DFT results

crystal & space group & theory & result \\
\hline
SrAg$_4$F$_{12}$ & Im$\bar{3}$m, No. 229 & r2SCAN & Ag 4d orbital occupancy per atom 9.1; silver 4d band centre (filled states only, Fermi level at zero) -3.26 eV; F 2p orbital occupancy per atom 5.6; fluorine 2p band centre (filled states only, Fermi level at zero) -3.48 eV \\
Mn$_4$O$_7$F & Pc, No. 7 & r2SCAN+U & Mn 3d orbital occupancy per atom 4.8; manganese 3d band centre (filled states only, Fermi level at zero) -4.98 eV; O 2p orbital occupancy per atom 4.9; oxygen 2p band centre (filled states only, Fermi level at zero) -4.13 eV; F 2p orbital occupancy per atom 5.6; fluorine 2p band centre (filled states only, Fermi level at zero) -6.31 eV \\
K$_2$SrHfTe$_4$ & P2/m, No. 10 & r2SCAN+rVV10 & K 3p orbital occupancy per atom 6.0; occupied K 3p band centre relative to the VBM -14.21 eV; Hf 5d orbital occupancy per atom 2.6; Te 5s orbital occupancy per atom 1.8; occupied Te 5s band centre relative to the VBM -10.45 eV; Te 5p orbital occupancy per atom 5.0 \\
C6H4BClF3NO2 & C2/c & r2SCAN+rVV10 & F 2p orbital occupancy per atom 5.3; occupied F 2p band centre relative to the VBM -5.28 eV \\